DFT results

| compound | system | method | remark | result |
|---|---|---|---|---|
| Rh_3 cluster on the bare buckled-dimer Ge(100) surface in its p(2×2) cell | lowest-energy motif found, surface reactions not excluded | r2SCAN+rVV10 | may include a change of the surface itself; an atom lies within the surface; it reacts with the surface, and a lower structure may well be missing | shortest Rh-Rh bond length in the cluster 2.74 Å; d_min(Ge_surf) 2.25 Å; net Bader charge of the cluster -1.53 e; sum of the Hirshfeld spin moments of the cluster atoms 0.0 μ_B; adhesion energy from a single-point free-cluster reference at the supported geometry (positive if bound) 13.20 eV |
| Rh_5 cluster adsorbed on Cu(111) | most stable isomer lying flat on the surface | r2SCAN+rVV10 | the program warned about an electronic state | shortest Rh-Rh bond length in the cluster 2.43 Å; d_min(Cu_surf) 2.47 Å; net Bader charge of the cluster -0.54 e; sum of the Hirshfeld spin moments of the cluster atoms 5.4 μ_B; adhesion energy from a single-point free-cluster reference at the supported geometry (positive if bound) 11.17 eV |
| a 4-atom Rh cluster on bare TiN(111), ending in Ti | lowest flat-lying form | PBEsol | includes a change of the slab's own moment; the slab's magnetism may be an artefact | shortest Rh-Rh bond length in the cluster 2.89 Å; d_min(Ti_surf) 2.35 Å; net Bader charge of the cluster -3.76 e; sum of the Hirshfeld spin moments of the cluster atoms 0.0 μ_B; adhesion energy from a single-point free-cluster reference at the supported geometry (positive if bound) 23.32 eV |
| Rh_5 cluster adsorbed on Mo(110) | most stable 3D or vertical isomer | r2SCAN+rVV10 | - | shortest Rh-Rh bond length in the cluster 2.53 Å; d_min(Mo_surf) 2.39 Å; net Bader charge of the cluster -2.08 e; sum of the Hirshfeld spin moments of the cluster atoms 0.0 μ_B; adhesion energy from a single-point free-cluster reference at the supported geometry (positive if bound) 16.27 eV |